Computed values

According to HSE06-D3(BJ)//r²SCAN+rVV10, the reaction GeH4(g) → GeH3* + H* (dissociative adsorption) at the two atoms of one dimer (bare Si and bare Si) on bare Si(001)(2×1) in a four-dimer periodic model (1.18 nm² supercell) (remark: not checked against measurements) has an E_ads of the unreacted molecule (negative = bound) of -0.60 eV and an overall reaction energy, from the separated reactants to the product of -2.42 eV.
According to RPBE//r²SCAN+rVV10, the reaction O-InMe2* + NH2 → O-InMe(CH2)* + NH3 (hydrogen abstraction by a radical; following O-H* + InMe3 → O-InMe2* + CH4; the grafted In is bonded to one O and one OH of the surface) on α-cristobalite SiO2(101) with 4.9 single silanols per nm² (1.63 nm² cell) (remark: not checked against measurements; no other adsorption site was searched) has a binding energy of the reactant to the surface (negative if bound) of 0.14 eV.